tetragonal rutile tin dioxide, tin-site cobalt, charge +1, spin 1, about C2v symmetry, nucleus: Sn with 6 O at 2.05 to 2.11 Å, 3.7 Å from the atom with the most spin, mean of 4 alike by HSE06 hybrid DFT (remark: the ground state is unsure; the isotropic part lacks core polarization) -> smallest-magnitude principal value of the ¹¹⁹Sn hyperfine tensor -9.54 MHz, intermediate-magnitude principal component of the tin-119 hyperfine interaction -9.67 MHz, largest-magnitude ¹¹⁹Sn A-tensor principal component -10.3 MHz